{"formula": "Ag3Ba6Te14Tl (0001)", "sg": "P63/mcm, hexagonal", "xc": "r2SCAN+rVV10", "remark": "may be polar", "surface energy [J/m²]": 0.57}
{"formula": "O6Sr2TaTi (100)", "sg": "I4/m, tetragonal", "xc": "r2SCAN+D3", "surface energy [J/m²]": 1.71}
{"formula": "Hf6InSb (321)", "sg": "Pm-3, cubic", "xc": "r2SCAN", "surface energy [J/m²]": 1.70}
{"formula": "NNd", "sg": "P63mc, hexagonal", "xc": "LDA, for one domain at 0 K", "size of the longitudinal piezoelectric coefficient d along c [pC/N]": 41.3}
{"formula": "InBi2", "sg": "P-3m1", "xc": "r2SCAN+rVV10, from the Fermi surface", "mean plasma frequency [eV]": 8.28}
{"formula": "Bi3Ni2O9Ta", "sg": "P3c1, trigonal", "case": "temperature: 300", "xc": "r2SCAN+U", "remark": "without scattering by spins", "lattice thermal conductivity in its best direction at 300 K by the Boltzmann equation in r2SCAN+U [W/(m K)]": 1.34, "mean lattice thermal conductivity with one isotope of each element at 300 K by the Boltzmann equation in r2SCAN+U [W/(m K)]": 1.32, "lattice thermal conductivity along a at 300 K by the Boltzmann equation in r2SCAN+U [W/(m K)]": 1.31, "lattice thermal conductivity along b at 300 K by the Boltzmann equation in r2SCAN+U [W/(m K)]": 1.31, "lattice thermal conductivity along c at 300 K by the Boltzmann equation in r2SCAN+U [W/(m K)]": 1.34}
{"formula": "Ag2SiTe3", "sg": "Cc, monoclinic", "xc": "r2SCAN+rVV10", "net magnetic moment [μB per atom]": 0.00}
{"formula": "BeCu2SnTe4", "sg": "I-4, tetragonal", "xc": "HSE06+D3", "net magnetic moment [μB per atom]": 0.00}